Simulation summary

Formula & Symmetry & Case & Functional & Remark & Result \\
\hline
AgAu3In4O8 & R-3m, rhombohedral & - & mBJ & - & orientationally averaged effective hole mass (harmonic average) 0.614 m_e \\
GeC7 & Cm, monoclinic & - & DFT (PBEsol) & - & orientationally averaged effective hole mass (harmonic average) 0.553 m_e; ΔH_mix from the P63/mmc end members Ge and C 669.9 meV per atom \\
Ba3SrO8 & Immm, orthorhombic & - & r2SCAN meta-GGA & - & orientationally averaged effective hole mass (harmonic average) 2.848 m_e \\
W2Se3Te & P2/m & - & DFT-LDA & - & orientationally averaged effective hole mass (harmonic average) 1.031 m_e \\
HfTiPt2Se8 & C2, monoclinic & - & DFT (PBEsol) & doubtful: the gap is so narrow that the bands may be inverted & orientationally averaged effective hole mass (harmonic average) 0.560 m_e \\
AuAsO4 & C2/c, monoclinic & - & HSE06 hybrid DFT & - & orientationally averaged effective hole mass (harmonic average) 2.137 m_e \\
Ca2PbBr6 & C2/m, monoclinic & 2D sheet, 1 layer & rVV10 & doubtful & orientationally averaged effective hole mass (harmonic average) 1.668 m_e \\
Li4Mg4BiAs3 & P-43m, cubic & - & DFT (PBEsol) & - & orientationally averaged effective hole mass (harmonic average) 0.216 m_e; isotropic shear modulus μ (Hill approximation) 32.55 GPa; VRH Young's modulus 78.50 GPa; frequency of the highest optical mode at Γ in the computed cell 409.9 cm^-1; alloy formation enthalpy from the F-43m parent compounds LiMgAs and LiMgBi 23.56 meV per atom; Poisson's ratio from the Hill-averaged bulk and shear moduli 0.206 \\
Cs2SnBr3ClI2 & Fmm2, orthorhombic & - & DFT (PBEsol) & doubtful & orientationally averaged effective hole mass (harmonic average) 0.871 m_e \\
Th2Tl2Au2Se5S & Amm2, orthorhombic & - & r2SCAN meta-GGA & - & orientationally averaged effective hole mass (harmonic average) 0.624 m_e; median optical transition energy E_med 4.495 eV \\
AgCuAl2S4 & I-42m & - & r2SCAN meta-GGA & - & orientationally averaged effective hole mass (harmonic average) 0.712 m_e \\
K4Si2As3P & Cm & - & r2SCAN meta-GGA & - & orientationally averaged effective hole mass (harmonic average) 0.936 m_e; isotropic shear modulus μ (Hill approximation) 12.60 GPa; VRH Young's modulus 32.26 GPa; alloy formation enthalpy from the Ibam parent compounds K2SiP2 and K2SiAs2 1.277 meV per atom; Poisson's ratio from the Hill-averaged bulk and shear moduli 0.280; polycrystalline longitudinal elastic wave velocity vl 3.924 km s⁻¹ \\
MgZnC2N4 & P2/m, monoclinic & - & mBJ & - & orientationally averaged effective hole mass (harmonic average) 1.160 m_e \\
Ge3AsP2 & C2/m & sheet, 2 layers & DFT-LDA & - & orientationally averaged effective hole mass (harmonic average) 0.958 m_e \\
K2TlFeO4 & I-4, tetragonal & - & r2SCAN meta-GGA & not the ground state & orientationally averaged effective hole mass (harmonic average) 0.756 m_e; elastic stiffness constant C11 113.7 GPa; elastic stiffness constant C12 40.60 GPa; elastic stiffness constant C13 41.43 GPa; elastic stiffness constant C33 40.48 GPa; elastic stiffness constant C44 22.47 GPa \\
SiBiTe3 & R-3, rhombohedral & 2D sheet, 2 layers & rVV10 & - & orientationally averaged effective hole mass (harmonic average) 0.517 m_e \\